Computed values

an N vacancy with added H near the interface of Si3N4 on the polar faces of GaN, 1.4 Å into the GaN from interface 1, the Ga face, (0001), of GaN against Si3N4 by HSE06 hybrid DFT (remark: one site in one model; the passivant doesn't stay bonded at the defect; its depth differs with its charge) => net spin polarization N↑ − N↓ in charge state +3 1 Bohr magnetons, nearest-neighbor distance of the H atom, to N, charge state +3 1.026 Å, IAO charge of the H atom, charge state +3 0.32 e, maximum Hirshfeld spin moment on a single atom (Ga), charge state +3 0.17 Bohr magnetons
O vacancy with added Cl near the interface of nitrided SiO2 on the polar faces of 4H-SiC, 0.9 Å past interface 1 into nitrided amorphous SiO2 on the 4H-SiC(0001) Si face by HSE06 hybrid DFT (remark: one site in one model) => net spin polarization N↑ − N↓ in charge state +1 0.00 Bohr magnetons, nearest-neighbor distance of the Cl atom, to Si, charge state +1 2.183 Å, IAO charge of the Cl atom, charge state +1 -0.11 e
extra F atom at an interstitial site near the amorphous Al2O3/amorphous InGaZn4O7 interface, host: amorphous InGaZn4O7, depth from interface 1: 7.0 Å, coordination at charge +1: 1 In + 1 Zn, at charge -1: 1 In + 1 Zn by HSE06 hybrid DFT (remark: one site in one model) => net spin polarization N↑ − N↓ in charge state -1 0.00 Bohr magnetons, nearest-neighbor distance of the F atom, to Zn, charge state -1 2.026 Å, IAO charge of the F atom, charge state -1 -0.66 e
substitutional N on an O site with added H near the amorphous Al2O3/amorphous In3GaZn2O8 interface, 6.9 angstroms inside the In3GaZn2O8 (amorphous) from interface 1 by HSE06 hybrid DFT (remark: one site in one model) => net spin polarization N↑ − N↓ in charge state +1 1 Bohr magnetons, maximum Hirshfeld spin moment on a single atom (N), charge state +1 0.61 Bohr magnetons
V_As–2H complex near the Al2O3/As-terminated GaAs(001) interface, d = 0.7 Å into GaAs, interface 1: upper As-term. GaAs(001)/Al2O3 by HSE06 hybrid DFT (remark: one site in one model) => net spin polarization N↑ − N↓ in charge state -1 0.00 Bohr magnetons
Al substituting for the Si of a Si dangling bond back-bonded to two N and one O, near the Si4O5N2/Si(001) interface, 1.9 angstroms inside the Si4O5N2 (amorphous) from interface 1 by HSE06 hybrid DFT (remark: one site in one model) => net spin polarization N↑ − N↓ in charge state 0 0.00 Bohr magnetons, nearest-neighbor distance of the Al atom, to O, charge state 0 1.707 Å, IAO charge of the Al atom, charge state 0 1.28 e
Si dangling bond (backed by two N and one O) with added S near the interface of SiO2 on Si3N4, 0.7 angstroms inside the Si3N4 (amorphous) from interface 2 by HSE06 hybrid DFT (remark: one site in one model) => net spin polarization N↑ − N↓ in charge state 0 1 Bohr magnetons, nearest-neighbor distance of the S atom, to Si, charge state 0 2.086 Å, IAO charge of the S atom, charge state 0 -0.19 e, maximum Hirshfeld spin moment on a single atom (S), charge state 0 0.77 Bohr magnetons
O dangling bond (backed by one Si) with added OH near the interface of SiO2 on Si(001) (model 2), 3.8 angstroms inside the SiO2 (amorphous) from interface 2 by HSE06 hybrid DFT (remark: one site in one model) => net spin polarization N↑ − N↓ in charge state 0 0.00 Bohr magnetons
an adatom of H on free-standing monolayer BiOCl by HSE06 hybrid DFT (remark: the same atoms are lower as another defect; such sites, shapes and spins missed their lab check) => net magnetic moment from spin at q = 0 1 Bohr magnetons, distance from the H atom to its nearest Bi (charge 0) 3.94 Å, vertical height of H above the outermost atomic layer of the monolayer, charge state 0 2.54 Å, q_Bader(H), charge state 0 0.01 e, net magnetic moment from spin at q = -1 0.0 Bohr magnetons, shortest H–Bi interatomic distance at charge -1 1.81 Å
In_Si near the a-SiO2/a-InGaZnO4 interface (model 2), 3.0 Å from interface 1 in a-SiO2, coordinated by 4 O by HSE06 hybrid DFT (remark: one site in one model) => net spin polarization N↑ − N↓ in charge state 0 1 Bohr magnetons, nearest-neighbor distance of the In atom, to O, charge state 0 1.964 Å, IAO charge of the In atom, charge state 0 1.39 e, maximum Hirshfeld spin moment on a single atom (O), charge state 0 0.65 Bohr magnetons
O_i near the m-HfO2(001)/a-SiO2 interface, on the amorphous SiO2 side of interface 2 at 5.2 Å, 1 O + 2 Si neighbours in the +1 state and 2 Si in the -2 state by HSE06 hybrid DFT (remark: one site in one model; the defect moves or rebonds away from this site) => net spin polarization N↑ − N↓ in charge state -2 0.00 Bohr magnetons, nearest-neighbor distance of the O atom, to Si, charge state -2 1.594 Å, IAO charge of the O atom, charge state -2 -0.91 e
one Si atom on free-standing graphene with a four-atom hole (one C and its three neighbours), permeation TS by RPBE-D3(0) on r2SCAN+rVV10 geometries (remark: bonds of the sheet break open; the spin state depends on the k-mesh) => total magnetic moment μ_tot (spin contribution) 1 Bohr magnetons